DFT results

the (112̄0) rhombohedral Cd₃Zn₂SSe₄ surface (R3m, No. 160) (6.2 Å film) was studied in GGA-PBEsol, where its electron affinity χ equals 4.04 eV.

A Ga_Sn center (site 1 of 2) in trigonal SnGe₅ (P3m1, No. 156) (1 in 8) was studied in GGA-PBEsol, where its theoretical energy of the lowest unoccupied state relative to the highest occupied state equals 0.000 eV.

the (100) tetragonal ZrTiCu surface (P4/nmm, No. 129) (4.6 Å film) was studied in r2SCAN+rVV10, where its electron work function equals 3.65 eV.

A V_S (q = 0) center (site 8 of 8) in a sheet of HfZr₂TiS₈ (36-atom cell) was studied in r²SCAN, where its height difference Δz between the highest and lowest atoms equals 3.127 Å, its average outward breathing displacement of the defect's nearest neighbours equals 0.365 Å and its greatest distance moved by any host atom equals 0.383 Å.

A Pt_Yb (q = 0) center in half-Heusler YbPtSb (24-atom cell, from the pure elements) was studied in HSE (remark: doubtful: it includes the strain energy of another functional's geometry), where its energy of formation equals 2.38 eV.

Within GGA-PBEsol, monoclinic CaZnP (C2/m, No. 12) is found to have an atomic volume of 20.5 Å^3/atom.

Within HSE, the (112̄0) hexagonal Si₃C surface (P6̄m2, No. 187) (8.5 Å film) is found to have a theoretical energy gap of 0.56 eV.

A Cl_Se center (site 2 of 10) in a sheet of Hf₃ZrTiSe₁₀ (1 in 20) was studied in GGA-PBEsol (remark: doubtful: it relaxed to a cell whose proportions differ from the given one's by over 8%), where its electron work function equals 5.10 eV.